First-principles data

Q: What does rev-vdW-DF2 give for the reaction Zr(CH3O)(MeCp)2(CH3)(g) + 2 SiH2Cl2(g) → ZrSi2(s) + MeCpH(g) + cyclo[C(CH2)CHCHCHCH](g) + 1/2 C2H4(g) + HCHO(g) + H2(g) + 4 HCl(g) (MeCpH: 1-methylcyclopentadiene) (remark: this method missed its lab check, putting depositions too far uphill)?
A: The electronic reaction energy is 7.38 eV, the reaction free energy with each gas at 1 bar (200 °C) is 3.38 eV, the reaction free energy with each gas at 1 bar (300 °C) is 2.65 eV and the reaction free energy with each gas at 1 bar (400 °C) is 1.91 eV.

Q: What does DFT (LDA) give for Pca2₁ ZrO$_2$ with 6.25% Sn on the cation sites ((111) film, biaxial strain ε = 0%, one Zr$_{30}$Sn$_2$O$_{64}$ quasirandom cell, lowest-lying unconstrained +P to −P path found, 32 f.u.) (remark: not checked against measurements)?
A: The switching barrier is 34.4 meV per formula unit.

Q: What does rev-vdW-DF2 give for AlH3(N(CH3)3) adsorbed on Ru(0001) precovered with 2.5 acac per nm² (1.59 nm² cell, acac: acetylacetonate) (remark: this method missed its lab check on clean surfaces)?
A: The adsorption energy (negative if bound) is -3.25 eV.

Q: What does DFT-r2SCAN give for a complex of the C self-interstitial and an O interstitial ($\mathrm{C_{i}}$–$\mathrm{O_{i}}$) in 4H-silicon carbide (4H polytype, charge -2, C1 symmetry, atom: the defect's O, with 1 C and 3 Si as neighbours)?
A: The single-atom (Einstein) wavenumber (stiffest axis, with all other atoms held) is 780 cm-1, the single-atom (Einstein) wavenumber (middle axis, with all other atoms held) is 614 cm-1 and the single-atom (Einstein) wavenumber (softest axis, with all other atoms held) is 566 cm-1.

Task: estimate the LAK on r2SCAN geometries result for an O atom (bonded to 1 Ga and 3 Zn; 2.46 Å from the defect) at an O vacancy (charge +2; the missing O was bonded to 1 Ga and 2 Zn; nearest metals Zn at 1.8 Å, Ga at 1.9 Å, Zn at 2.2 Å, Ga at 3.1 Å and Zn at 3.4 Å) in amorphous gallium-zinc oxide (1:2 Ga:Zn) (remark: such values missed their lab check; a learned potential made the glass; includes a lasting rearrangement of the glass; the sign means little, as η is near 1).
Answer: quadrupole coupling C_Q of ¹⁷O 1.69 MHz

Task: estimate the DD-RSH-CAM result for Rh incorporated on the Ga sublattice ($\mathrm{Rh_{Ga}}$) in cubic ordered Ga$_{0.25}$Al$_{0.75}$P (space group P$\bar{4}$3m, cubic) (chemically ordered alloy).
Answer: distance from the Rh atom to its nearest neighbour, P (charge +2) 2.26 Å, displacement of the Rh atom from the lattice site (charge +2) 0.01 Å, distance from the Rh atom to its nearest neighbour, P (charge +1) 2.28 Å, displacement of the Rh atom from the lattice site (charge +1) 0.08 Å, distance from the Rh atom to its nearest neighbour, P (charge 0) 2.32 Å and displacement of the Rh atom from the lattice site (charge 0) 0.00 Å

Task: estimate the r2SCAN with HSE06 band edges result for Si incorporated on the As sublattice ($\mathrm{Si_{As}}$) in cubic ordered Ga$_{0.875}$Al$_{0.125}$As (space group F$\bar{4}$3m, cubic) (ordered alloy, 16e Wyckoff site, 4-fold Ga coordination, average bond length 2.46 Å, defect-favouring growth limit, μ_Si = 0 eV and μ_As = -0.9 eV referenced to the pure elements) (remark: not checked against measurements).
Answer: formation energy with Fermi level at valence band top (charge -1) 1.02 eV and formation energy with Fermi level in mid gap 0.28 eV

Q: What does r2SCAN+rVV10 give for the band of the antisymmetric Al-C stretch of CH3 bonded to Al (the lower in wavenumber of 2 such; 2 modes per cell) at the reacting site after the step O-SiMe3* + Al2Me6 → O-Al2Me5* + SiMe4 (earlier: SiMe3(NMe2) binds at O-H and loses NMe2 as HNMe2) on hydroxylated α-Al$_2$O$_3$(0001) surface with 15.3 bridging OH groups per nm² (cell area 1.4 nm²) (remark: such values missed their lab check in r2SCAN+rVV10; the product may have lower forms; less sure, as it couples to atoms that were held)?
A: The harmonic wavenumber (intensity-weighted mean) is 592 cm-1.

Q: What does LDA on r2SCAN+rVV10 geometries give for an unsupported 8-cation-layer ZrO$_2$ (100) slab cleaved from the tetragonal P42/nmc phase (planes indexed using lattice constants 3.6, 3.6, 5.2 Å, after adsorption of 5 H$_2$O on each face of the 37 Å² cell) (remark: not checked against measurements; it may have no barrier to the lower form; only metastable)?
A: The energy relative to the bulk monoclinic (P21/c) phase and free H2O at 0 K is -370.0 meV per cation.

Q: What does r2SCAN+rVV10 give for the etch step (*Ge)(*GeH)2GeBr + HBr(g) → (*Ge)(*GeH)GeBr2 + *GeH2 (HBr breaking the Ge-Ge chain bond) on Ge(110):H (1 H per top Ge) (1.36 nm² surface cell)?
A: The length of the new Ge-Br bond in the product is 2.38 Å and the length of the new Ge-H bond in the product is 1.55 Å.

Q: What does r2SCAN-D4//ωB97X-D3(BJ) give for the protonolysis reaction W(NH$_2$)$_2$F$_4$(g) + NH$_3$(g) → W(NH$_2$)$_3$F$_3$(g) + HF(g) (remark: the same calculation in ωB97M-V missed its lab check on transition metals' reaction enthalpies)?
A: The reaction enthalpy at 298 K is 54.5 kJ/mol.

Q: What does r2SCAN+rVV10 give for the reaction Sr-O + HCl → Sr-Cl + H-O of one molecule with one Sr-O bond in SrTiO$_3$ with an amorphous structure (at a 2.44 Å bond chosen for low product energy, attacked Sr: 7 O, leaving O: 1 Ti + 3 Sr at 100°, 105° and 111° to the bond) (remark: this method missed its lab check on reaction energies; a learned potential made the glass; other bonds change too; the search is unsure in glasses with a metal; the molecule splits at another bond first; the attacked bond doesn't fully break)?
A: The reaction energy (from the free gas and the empty glass, negative if favourable) is -2.09 eV.